{"compound": "bare Mo(110)", "system": "reaction NH3 → NH2* + H* (dissociative adsorption), 1.12 nm² cell", "method": "r2SCAN+rVV10", "qB(reacting Mo, TS) [e]": 0.21, "qB(reacting N, TS) [e]": -1.20, "qB(reacting H, TS) [e]": 0.05}